SrMg₂CO, (112̄0) slab, slab thickness of about 8 Å, indexed in the ordered cell, Sr atoms nearest the surface replaced with Ca
functional: DFT-HSE06
remark: doubtful: the step to a band edge, which was taken from another method's bands, may not hold here
calculated minimum direct band gap: 0.174 eV